{"formula": "monoclinic AgBiW2O8 (silver bismuth tungsten oxide)", "sg": "C2/m", "case": "neutral point defect H_{i}, 24-atom cell", "xc": "DD-r2SCANH", "calculated E_LUMO − E_HOMO [eV]": 2.345, "net spin magnetic moment per cell [Bohr magnetons]": 1, "highest spin moment of any atom [Bohr magnetons]": 0.773}
{"formula": "triclinic Pb5SnSSe5", "sg": "P1", "case": "point defect Sb_{Pb} (site 4 of 5), 1 in 15", "xc": "DFT-PBEsol", "calculated E_LUMO − E_HOMO [eV]": 0.000}
{"formula": "trigonal ordered Ta1.75Nb0.25C", "sg": "P3m1", "case": "neutral point defect Nb_{i}, 48-atom cell", "xc": "r2SCAN+D3(BJ)-ATM", "calculated E_LUMO − E_HOMO [eV]": 0.000}
{"formula": "2H-BaNiO3", "sg": "P6_3/mmc", "case": "point defect Cd_{Ni}, 1 in 6", "xc": "DSH", "calculated E_LUMO − E_HOMO [eV]": 1.353, "net spin magnetic moment per cell [Bohr magnetons]": 2, "highest spin moment of any atom [Bohr magnetons]": 1.038}
{"formula": "hexagonal ordered W0.25Mo0.75STe", "sg": "P-6m2", "xc": "DFT-HSE06", "calculated E_LUMO − E_HOMO [eV]": 0.000}
{"formula": "monoclinic SnPtS2Te2", "sg": "Pm", "case": "point defect As_{Te} (next to 1 Pt and 2 Sn), 1 in 8", "xc": "HSE06+D3(BJ)", "calculated E_LUMO − E_HOMO [eV]": 0.000}
{"formula": "orthorhombic ordered Mg0.5Zn0.5Te", "sg": "Pnma", "case": "neutral point defect V_{Zn}, 32-atom cell", "xc": "DFT-PBEsol", "calculated E_LUMO − E_HOMO [eV]": 0.000}
{"formula": "La3NbO7", "sg": "Pnma", "case": "Eu substituting for La (6-fold site), 1 in 12", "xc": "DFT-HSE06", "calculated E_LUMO − E_HOMO [eV]": 3.333, "net spin magnetic moment per cell [Bohr magnetons]": 6, "highest spin moment of any atom [Bohr magnetons]": 5.983}
{"formula": "triclinic Sn2Ge2BSi7", "sg": "P1", "case": "close pair", "xc": "DFT (LDA)", "calculated E_LUMO − E_HOMO [eV]": 0.000}
{"formula": "trigonal ordered W0.5Mo0.5S1.5Se0.5", "sg": "P-3m1", "case": "point defect As_{Se}, 1 in 6", "xc": "r2SCAN+D3(BJ)", "calculated E_LUMO − E_HOMO [eV]": 0.000}
{"formula": "monoclinic BaSiSe3", "sg": "C2/m", "case": "point defect Al_{Si}, 1 in 8", "xc": "DFT-HSE06", "calculated E_LUMO − E_HOMO [eV]": 0.000}
{"formula": "tetragonal AgIn3Sb2Te2", "sg": "P-4m2", "case": "point defect Al_{In} (next to 2 Sb and 2 Te), 1 in 12", "xc": "DFT-r2SCAN", "calculated E_LUMO − E_HOMO [eV]": 0.142}
{"formula": "scheelite-type YVO4", "sg": "I41/a", "case": "Ir substituting for V, 12.5% Ir", "xc": "DFT-PBEsol", "calculated E_LUMO − E_HOMO [eV]": 0.989}
{"formula": "monoclinic SnGe5Se3Te3", "sg": "Cm", "case": "point defect In_{Ge} (site 2 of 5), 20% In", "xc": "DFT-r2SCAN", "calculated E_LUMO − E_HOMO [eV]": 0.000}
{"formula": "monoclinic Cu6Zn3Sn3S8Se4", "sg": "Cm", "case": "point defect Ga_{Zn} (site 1 of 3), 1 in 6", "xc": "DFT-PBEsol", "calculated E_LUMO − E_HOMO [eV]": 0.000}
{"formula": "trigonal ordered In0.125Ga0.875Te0.5S0.5", "sg": "P3m1", "case": "point defect Br_{Te} (site 2 of 4), 1 in 12", "xc": "rVV10", "calculated E_LUMO − E_HOMO [eV]": 0.000}
{"formula": "cubic Nd2Pt2O7 (neodymium platinum oxide)", "sg": "Fd-3m", "xc": "DFT-PBEsol", "calculated E_LUMO − E_HOMO [eV]": 0.133}
{"formula": "monoclinic HfTi2GeO8", "sg": "Cm", "case": "point defect In_{Ti} (5-fold site), 1 in 6", "xc": "r2SCAN-L", "calculated E_LUMO − E_HOMO [eV]": 0.993}
{"formula": "tetragonal ordered LiIn0.5Al0.5Se2", "sg": "I-42m", "case": "point defect Pb_{In}, 1 in 4", "xc": "optB86b-vdW", "calculated E_LUMO − E_HOMO [eV]": 0.000}
{"formula": "monoclinic Ag2CdSnS3Se", "sg": "Cm", "case": "point defect Mg_{Ag}, 1 in 8", "xc": "DFT-PBEsol", "calculated E_LUMO − E_HOMO [eV]": 0.000}
{"formula": "trigonal ordered Hf0.5Zr0.5SSe", "sg": "P3m1", "case": "point defect Sb_{Se} (site 4 of 4), 1 in 16", "xc": "HSE06+D3(BJ)", "calculated E_LUMO − E_HOMO [eV]": 0.000}
{"formula": "Hf4TiS10", "sg": "P-3m1", "case": "neutral S vacancy (site 2 of 5), 45-atom cell", "xc": "HSE06+D3(BJ)", "calculated E_LUMO − E_HOMO [eV]": 0.299, "net spin magnetic moment per cell [Bohr magnetons]": 2, "highest spin moment of any atom [Bohr magnetons]": 0.549}
{"formula": "tetragonal AgCuHgGeS4", "sg": "I-4", "xc": "DFT-PBEsol", "calculated E_LUMO − E_HOMO [eV]": 0.000}
{"formula": "triclinic Zr2Sn3S5Se5", "sg": "P1", "xc": "BLYP", "calculated E_LUMO − E_HOMO [eV]": 0.000}